* CoRuP (space group F-43m): r²SCAN 400–700 nm absorption cross section per volume of a sphere in water in the small-particle limit 20 μm²/μm³, 700–1350 nm absorption cross section per volume of a sphere in water in the small-particle limit 5.4 μm²/μm³